Simulation summary

HSE06 predicts that CoPt2Rh12 (I4/m) has a magnetization M of 0.2 μB/atom.
r2SCAN+rVV10 gives Zr₃VS₈ (R-3m) a magnetization M of 0.1 μB/atom.
HSE06 predicts that Fe₂Pd₇ (Fmmm) has a magnetization M of 1.0 μB/atom.
HSEsol gives manganese ditelluride (P-3m1) a magnetization M of 1.0 μB/atom.